LiH2N (C2), Cd substituting for Li (4-fold site), 1 in 8 by r2SCAN (remark: doubtful: it includes the strain energy of another functional's geometry) -> substitution energy 3.49 eV
In3GaP4 (P-43m) by PET-OMAD-S (machine-learned potential) -> energy of mixing from InP and GaP in the F-43m structure 14.42 meV/atom
TiSnSe4, 2D sheet by PBE -> density of states within about 0.4 eV of the Fermi level 0.308 states/eV per atom
D022 VPt3 (I4/mmm), (100) surface, 5.8 Å film by PBE -> density of states within about 0.2 eV of the Fermi level 1.166 states/eV per atom, spin polarisation near the Fermi level 48.37 %, largest spin moment on one atom 1.982 μB
SnPS3, Pb(Sn) in a sheet, 1 in every 6 substituted by PBE -> lattice constant a 6.669 Å, height between the outermost atoms 3.440 Å, mean distance from the doped site to its 6 nearest neighbours 3.029 Å, change in area per atom 0.348 %
HfGe3Si2N8 (Pm) by PBE -> volume 12.7 Å³/atom
ZrAgCu4 (F-43m), W(Zr), 1 in every 4 substituted by PBE (remark: doubtful: it includes the strain energy of another functional's geometry) -> substitution energy 3.26 eV
Zn4SnGeSi2N8 (P1) by HSE06+D3(BJ) -> computed band gap 3.25 eV
HfNF (F-43m) by r2SCAN -> computed band gap 4.37 eV
InGa3Al2P6 (P1) by GFN1-xTB (tight binding) -> volume 22.5 Å³/atom
In2AlAs3 (Cm) by PBEsol -> lattice constant a 7.276 Å, lattice constant b 12.62 Å, lattice constant c 4.202 Å
BiSb3Se2Te4 (Cm), neutral Bi(Se) (6-fold site), calculated in a cell of 30 atoms by PBE+D3(BJ) -> mean outward shift of the defect site's first shell of neighbours 0.081 Å, largest shift of a host atom 0.134 Å
MgAl2 (P-3m1), (10-11) face, thickness t = 10.1 Å by BLYP (remark: doubtful: it includes the strain energy of another functional's geometry) -> surface energy 0.39 J/m2
AlB2P3 (P3m1), Si(B) (site 1 of 2), 1 in every 8 substituted by PW91 -> computed gap between filled and empty levels 0.000 eV
Al3As2Sb (Imm2) by HSEsol -> computed band gap 1.64 eV
K4ZnP2 (R-3m), neutral Zn vacancy, 28-atom cell, from the pure elements by PBE -> formation energy 2.84 eV